DFT results

Formula  Space group  System  Functional  Remark  Result
ditantalum silicide (Ta2Si)  I4/mcm, No. 140  0.2 at% Ta above stoichiometry  r2SCAN + transition-state theory with r2SCAN vibrations  this method missed its lab check on diffusion in compounds; a lower path may exist  Ea(Df.u., ∥ c, 300 °C) for net transport of whole formula units, non-tracer 2.50 eV; lg(D∥c/(cm²/s)) for net, non-tracer transport of complete formula units, T = 100 °C -37.2; lg(D∥c/(cm²/s)) for net, non-tracer transport of complete formula units, T = 300 °C -25.4; lg(D∥c/(cm²/s)) for net, non-tracer transport of complete formula units, T = 400 °C -22.1; frequency factor D0 for net mass transport of complete formula units along [001], not tracer diffusion 0.0004 cm²/s; pressure-derived activation volume Va of the formula-unit mass-transport diffusivity (non-tracer), along [001] 0.29 atomic volumes
gas-phase SiH4 activation by IrCl(CO)3 through oxidative addition to yield IrH(SiH3)Cl(CO)3  -  -  transition-state theory with Eckart tunneling on ωB97M-V//ωB97X-D3(BJ)  this method missed its lab check on rates; may be far slower at low pressure  common logarithm of the limiting high-pressure reaction probability per collision at 100 °C -5.9; common logarithm of the limiting high-pressure reaction probability per collision at 200 °C -5.5; common logarithm of the limiting high-pressure reaction probability per collision at 300 °C -5.2; common logarithm of the limiting high-pressure reaction probability per collision at 400 °C -4.9
Si(100)-(2×1), with one H on each dimer atom  -  band of the antisymmetric C-H stretch of CH3 bonded to N (the lower in wavenumber of 2 such; 5 modes per cell) at the reacting site after the step Si-H* + HfCp(NMe2)3 → Si-Hf(C5H5)(NMe2)2* + HNMe2, 1.2 nm² cell  r2SCAN+rVV10  the product may have lower forms  mean length of the bonds involved in the stretch 1.101 Å; Cartesian force constant of the bonded pair projected onto the bond axis 27.6 eV/Å²
bare Co(0001)  -  reaction Ru(EtCp)2 → Ru(EtCp)* + EtCp* (Ru(EtCp)2 = bis(ethylcyclopentadienyl)ruthenium) at a full inhibitor layer of butanethiol (bound by BuSH → C4H9S* + ½ H2; 6.1 per nm²), 1.47 nm² cell, gas at 10 Pa  transition-state theory on r2SCAN+rVV10  not checked against measurements; a surface atom is drawn up, over an unknown barrier; from a constrained structure, not a true saddle; the final products' energy is unknown; the top may be a constrained point on the way into the layer; with estimated vibrations  log10 of the net rate per site in s⁻¹ at 150 °C, ignoring competing reactions -53.2; log10 of the net rate per site in s⁻¹ at 250 °C, ignoring competing reactions -43.3; log10 of the net rate per site in s⁻¹ at 350 °C, ignoring competing reactions -36.5
gas-phase reaction SiCl3CH2CHCH2 → CH2CHCH2Cl + SiCl2  -  -  ωB97M-V//PBE0-D3(BJ)  this method missed its lab check on main-group barriers  transition-state enthalpy relative to reactants at 298 K, one step 334.0 kJ mol⁻¹
non-crystalline Ga-Zn oxide of metal composition Ga:Zn = 5:1  -  Zn atom (bonded to 4 O; 3.28 Å from the defect) at interstitial H (charge -1; as H on metal; nearest metals Ga at 1.5 Å, Ga at 2.0 Å, Ga at 3.2 Å, Zn at 3.3 Å and Ga at 3.6 Å)  HSE06 on r2SCAN geometries  such values missed their lab check; a learned potential made the glass; usually not the lowest form at this charge; includes a lasting rearrangement of the glass  ⁶⁷Zn quadrupole coupling constant (C_Q) -14.1 MHz
dissociative (e,2e) reaction of gas-phase LaCl3(PH3) leading to neutral LaCl2(PH3) and the Cl⁺ ion  -  -  r2SCAN-D4//ωB97X-D3(BJ)  not checked against measurements  thermodynamic threshold (T = 0 K) 18.37 eV
first intermediate (INT1) of the SiF3-OSi(OH)F2 + OH⁻ reaction in water (Si–O bond cleavage, cluster model of SiO2)  -  3 further explicit waters, etchant at 1 mol/L, associative path; at this point: adduct  ωB97M-V/SMD//B3LYP-D4  -  Si–O(leaving group) Wiberg bond index 0.70; intrinsic atomic orbital (IAO) charge on the Si center 2.05 e; IAO charge q(O) of the leaving atom -1.03 e
solid Al(C11H24N3)3 (C11H24N3 has SMILES CCN(CC)C(=NC(C)C)[N-]C(C)C)  -  molecular crystal, space group C2/c, 2 formula units per primitive cell, hypothetical packing copied from the In analogue  rev-vdW-DF2  this method missed its lab check on differences between like compounds; this functional's sublimation energies depend on the pseudopotentials  sublimation energy excluding zero-point and thermal contributions 161.0 kJ mol⁻¹; sublimation enthalpy at 298 K from the static energy with a −2RT correction 156.0 kJ mol⁻¹; E(unrelaxed isolated molecule) − E(crystal per molecule) 174.6 kJ mol⁻¹; intramolecular energy change on going from the crystal conformation to the relaxed gas-phase conformation -13.6 kJ mol⁻¹
monoclinic hafnium oxide  P2_1/c, No. 14  Ni(Hf) center, charge 0, spin 1, about C1 symmetry, nucleus: O with 3 Hf at 2.04 to 2.18 Å, 4.02 Å from the atom with the most spin  DFT-HSE06  the ground state is unsure  local p-channel spin population (PAW-sphere projection) 0.039 electrons
rearranged surface-fluorinated wz-ZnO(10-10) slab bearing F, with a further 2 F substituted for each of 3.0 O atoms per nm²  -  removal of one surface atom as ZnF2(g), lateral cell area of 1.34 nm²  RPBE//r2SCAN+rVV10  not checked against measurements; a rebuilt layer, which a real surface needn't reach; an upper bound  removal energy of the most easily removed site found, with surface species providing any ligands 1.59 eV
a-InGaZnO (In:Ga:Zn = 2:1:2)  -  O atom (neighbours Zn at 1.97 Å (which has 4 O), In at 2.13 Å (5 O), In at 2.20 Å (4 O), In at 2.25 Å (6 O); 3.09 Å from the defect) at an O vacancy holding one H (charge 0; as H on metal; the missing O was bonded to 2 In and 1 Zn; nearest metals Zn at 1.8 Å, In at 2.1 Å, In at 2.4 Å, Zn at 2.9 Å and Ga at 3.6 Å)  HSE06 on r2SCAN geometries  not checked against measurements; a learned potential made the glass; this form is never the stable one in HSE06  ¹⁷O isotropic hyperfine coupling constant -80.0 MHz; ¹⁷O HFC tensor principal value of least magnitude -59.0 MHz; intermediate-magnitude principal value of the ¹⁷O hyperfine tensor -60.0 MHz; principal ¹⁷O hyperfine coupling constant of largest magnitude -121 MHz
C at the Σ = 9 (221)[1-10] symmetric tilt grain boundary in fcc Ir  -  at interstitial sites, 2.25 atoms nm⁻² of solute  PBEsol + Landauer transport  the same calculation in r2SCAN missed its lab check on pure metals' clean boundaries; may not be converged  solute contribution to the specific grain boundary resistance 0.071 fΩ m²; RA 0.681 fΩ m²; average probability of electron reflection 57.4 %; Landauer–Büttiker conductance per unit area 0.8425 ×10¹⁵ S/m²
GeCl2 on the (101) face of low-cristobalite SiO2 bearing 4.9 single silanol groups per nm²  -  coverage 0.61 × 10¹⁴ cm⁻², molecular state  ωB97M-V//r2SCAN+rVV10  the same calculation in r2SCAN+rVV10 missed its lab check  Ead (negative values indicate attraction to the surface) -0.91 eV
gas-phase reaction ZnEt2(AsH3) → ZnEt2 + AsH3  -  -  ωB97M-V//PBE0-D3(BJ)  not checked against measurements; a ligand is only loosely held  DH_298 (bond dissociation enthalpy) 10.2 kJ mol⁻¹; free energy change ΔG for the reaction at 298 K, 1 bar -24 kJ mol⁻¹; free energy change ΔG for the reaction at 500 K, 1 bar -51 kJ mol⁻¹; free energy change ΔG for the reaction at 700 K, 1 bar -78 kJ mol⁻¹
a-Ta2O5  -  one Ar atom, at the transition state in the bottleneck of one simulation cell, within a ring of 5 Ta and 5 O, centered 1.35 Å from the nearest atom of the unperturbed glass, shortest contact Ar···O 2.48 Å  r2SCAN+rVV10  a learned potential made the glass; bonds of the glass change  Ar Bader charge 0.01 e; maximum host-atom displacement 1.28 Å; glass strain energy 1.91 eV